r²SCAN predicts that Ga4NiRh5 (P4/mmm) has a Ni 3d partial density of states at the Fermi level per eV per Ni atom of 1.05, a Rh 4d partial density of states at the Fermi level per eV per Rh atom of 0.41, a Ga 4s partial density of states at the Fermi level per eV per Ga atom of 0.034 and a Ga 4p partial density of states at the Fermi level per eV per Ga atom of 0.090.